First-principles data

At the PBEsol ΔSCF on r²SCAN+rVV10 geometries level, a C atom (in C8H13Pt; bonded to 3 H and Pt) of reacted Pt(MeCp)Me3 (split into C8H13Pt (on W) and CH3 (on W)) on uncovered (110) face of tungsten (coverage = 0.88/nm2) (remark: its lab check passed, but had no case like this; other products may be lower) shows a C 1s BE (vs. E<sub>F</sub>, one-point calibration to experiment) of 283.39 eV.
According to r²SCAN ΔSCF on r²SCAN+rVV10 geometries, a C atom (in C6H6N; bonded to N and 2 C, and to Y of the surface) of the adsorbed product of the step OH* + aniline → NHPh* + H2O on hydroxylated bixbyite Y2O3(111), with 3.1 bridging OH per nm² (coverage 0.52 per nm²) (remark: its lab check passed, but had no case like this; the product may have lower forms) has a C 1s binding energy (referenced to the vacuum level of the adsorbate-free surface, calibrated to one measured line) of 289.91 eV.